Calculated properties

Q: What does DFT-PBEsol give for orthorhombic copper(II) selenate in Cmcm, orthorhombic?
A: The E_form is -0.6 eV/atom.
As measured, CuSeO4 (phase not stated) has a formation enthalpy of -480.33 kJ/mol (single crystal, 298 K, solution calorimetry).